Computed values

compound	case	theory	remark	calculated carrier-induced bandgap shift at matched electron density (undoped host, uniform neutralising background) [eV]
Si3Ge (P-4m2) with 4.17% of the Si atoms replaced by P (1.5×10²¹ cm⁻³)	ordered alloy, periodic array of neutral dopants, site beside 4 Si, at the undoped r2SCAN lattice, site symmetry -42m, no spin-orbit coupling	LAK on r²SCAN geometries	the same calculation in HSE06 missed its lab check; another form is close in energy, and other methods may prefer it	0.001